Simulation summary

wurtzite AlSb (P63mc), +0.75% biaxial strain in the (0001) plane; PBE+D3; effective mass of electrons 0.15 m_e [experiment: unstrained AlSb (zincblende, F-43m): electron mass = 0.39 m_e]
rock-salt SrTe (Fm-3m), +1.6% biaxial strain in the (001) plane, other dimensions held; PBE (remark: doubtful); effective mass of electrons 0.33 m_e
ZrGe3O8 (Immm); LAK; effective mass of electrons 0.31 m_e
Li2BiAsF12 (P-1), +0.8% biaxial strain in the (001) plane; PBE (remark: doubtful); effective mass of electrons 2.02 m_e
BiAlO3 (R3m), +0.5% biaxial strain in the (0001) plane; LDA; effective mass of electrons 0.25 m_e
SrPbTi2O6 (I-42m), +1% biaxial strain in the (001) plane; PBE; effective mass of electrons 0.62 m_e
Sn6C5Ge (P31m); LDA; effective mass of electrons 0.07 m_e
Na6CdBr8 (Fm-3m), on the lattice of Na6CdCl8; PBEsol; effective mass of electrons 0.36 m_e
Li2HfF6 (P-31m); r2SCAN (remark: doubtful); effective mass of electrons 3.85 m_e
ordered W0.75Mo0.25Se2 (Imm2), +1.5% uniaxial strain along [001]; rVV10 (remark: doubtful); effective mass of electrons 0.61 m_e
ordered Zr0.25Ti0.75O2 (C2/m), at 6 GPa; LDA; effective mass of electrons 0.82 m_e
Hf2TiS6 (C2/m), +2% biaxial strain in the (001) plane; PBE+D3(BJ) (remark: doubtful); effective mass of electrons 0.77 m_e